{"compound": "single Cu adatom at an A-type step on Cu(111) with Al in every other edge site", "method": "DFT (PBEsol)", "remark": "the same calculation in r2SCAN+rVV10 missed its lab check on metal adatoms; the added element's arrangement is assumed", "adsorption energy at the step foot, relative to the free atom (negative = bound) [eV]": -3.853}
{"compound": "single Rh adatom at a B-type step on Rh(111) with 50% Ni in the edge row, at every other site", "method": "r2SCAN+rVV10", "remark": "this method missed its lab check on metal adatoms; functionals disagree on its spin; the slab's magnetism may be an artefact; the added element's arrangement is assumed", "adsorption energy at the step foot, relative to the free atom (negative = bound) [eV]": -5.119}